| Crystal | Symmetry | System | Functional | Lowest optical phonon at the zone centre (negative if imaginary) [cm⁻¹] |
|---|---|---|---|---|
| LaScSi₂O₇ | #5 | constrained to the LuScSi₂O₇ lattice | DFT-PBE | 56.01 |